Computed values

Q: What does HSE06+D3(BJ) give for neutral Ga on the In site (site 1 of 4) in In4Ga4Se7Te (Pm, No. 6) (calculated in a cell of 32 atoms)?
A: The calculated widest gap near the Fermi level is 1.261 eV and the calculated gap between filled and empty levels is 1.261 eV.

Task: estimate the HISS result for substitutional Cl on the S site (site 2 of 4) in SrB2S4 (Cc, No. 9) (on 1 of 24 sublattice sites) (remark: doubtful: the cell isn't fully relaxed).
Answer: calculated widest gap near the Fermi level 2.583 eV, calculated gap between filled and empty levels 1.285 eV, net spin moment of the cell 1 μB and largest spin moment on one atom 0.292 μB